Calculated properties

crystal & symmetry & system & theory & surface energy [J/m²] \\
\hline
β-yttrium trialuminide & R-3m, rhombohedral & (0001) slab & r²SCAN & 1.33 \\